[PBEsol on HSE06 geometries] monoclinic gallium oxide, Sn_Ga–Oᵢ, charge 0, spin 1/2, on the Ga site with 6 O at a mean 2.00 Å, about C1 symmetry, nucleus: Ga with 5 O at 1.83 to 2.22 Å, 2.22 Å from the atom with the most spin (remark: this charge is never the stable one): C_Q(⁶⁹Ga) = 21.9 MHz, net unpaired spin inside the atomic Voronoi polyhedron = -0.004 electrons
[r2SCAN on HSE06 geometries] wurtzite GaN (space group P63mc), Ca on Ga's site next to In on Ga's site, charge +1, spin 1, about Cs symmetry, nucleus: Ga with 4 N at 1.92 to 1.96 Å, 1.96 Å from the atom with the most spin, mean of 2 alike: C_Q(⁶⁹Ga) = 16.7 MHz, net unpaired spin inside the atomic Voronoi polyhedron = -0.007 electrons